DFT results

BaMgS₂O₈ [R3̄] | DFT-LDA | mean electronic relative permittivity: 2.765 | long-wavelength refractive index (mean over directions): 1.663 | birefringence (extraordinary less ordinary index): -0.032
Mg₃AsClI₂ [Pm] | DFT-LDA | mean electronic relative permittivity: 4.385 | long-wavelength refractive index (mean over directions): 2.094